Calculated properties

| formula | system | theory | calculated ε(lowest unoccupied) − ε(highest occupied) [eV] | net magnetic moment of the simulation cell (spin only) [μ_B] | maximum site-projected spin moment [μ_B] |
|---|---|---|---|---|---|
| eta-UO3 | H substitutional on O (H_O) (site 1 of 3), 1 of 24 replaced | HSE06 hybrid DFT | 1.887 | 1 | 1.064 |